Simulation summary

formula  space group  case  functional  remark  result  experiment
alpha-ThSi2-type LaSi2  -  neutral Si self-interstitial (Si_i), 30-site supercell  r2SCAN meta-GGA  -  density of states within about 0.4 eV of the Fermi energy 0.429 states/eV per atom  -
GeSiO4  Pmn2_1  (100)-oriented surface, thickness t = 8.3 Å  DFT (PBE)  -  IP 6.85 eV  -
GaF3  Pm-3m  -  DFT (PBEsol)  -  ε∞ (isotropic average) 2.161; n∞ (orientational average) 1.470; birefringence n∥ − n⊥ relative to the optic axis 0.000  GaF3 (R-3c): refractive index 1.457 (at 589 nm, only one index listed)
Mg2CdZnO4  R-3m  neutral Mg-on-Cd antisite (Mg_Cd), 32-site supercell  DFT-LDA  -  calculated widest gap in the density of states around EF 1.866 eV; calculated energy separation between the highest filled and lowest empty states 1.866 eV  -
TlGaSSe  -  neutral Se vacancy (V_Se) in a sheet, pure-element reservoirs, 36-atom supercell  DFT (PBE)  doubtful  formation energy 0.54 eV  -
RuPt2  Immm  neutral Pt-on-Ru antisite (Pt_Ru), Pt-rich limit, 27-atom supercell  MS2  doubtful: it includes the strain energy of another functional's geometry  formation energy -0.02 eV  -
Ga2AlAs3  Imm2  (100) surface, 8.0 Å film  DFT-LDA  -  conduction band minimum below the vacuum level 4.29 eV  -
TiTaAl2  Amm2  -  DFT (PBEsol)  -  a 2.804 Å; lattice parameter b 5.604 Å; unit-cell edge length c 24.60 Å  -
CuPt-ordered InGaP2  -  (11-20)-oriented surface, thickness t = 6.0 Å  DFT (PBEsol)  -  conduction band minimum below the vacuum level 4.86 eV  -
InGa4As4Sb  R3m  -  PET-OMat-S+D3(BJ) (machine-learned potential)  -  heat of formation -0.20 eV atom⁻¹  -
alpha-TiO  -  -  r2SCAN meta-GGA  -  density of states within about 0.2 eV of the Fermi energy 0.345 states/eV per atom  -
SnGeS2Se2  Pm  -  PBE+D3  doubtful: it includes the strain energy of another functional's geometry  heat of formation -0.29 eV atom⁻¹  -